| Crystal | Method | Remark | Thermodynamic threshold energy at 0 K [eV] |
|---|---|---|---|
| the gas-phase dissociative electron attachment e⁻ + SiCl3(SH) → SiCl2(SH) + Cl⁻ | ωB97M-V//ωB97X-D3(BJ) | not checked against measurements | 1.11 |